InPdSr (P-62m, no. 189) / AM05 (remark: doubtful) / mean density of states in a window of roughly ±0.2 eV centred on EF 0.534 states/eV per atom
PbGaPt2Ca (P4/nmm, no. 129), -1.6% (001) biaxial strain / LAK / mean density of states in a window of roughly ±0.2 eV centred on EF 0.445 states/eV per atom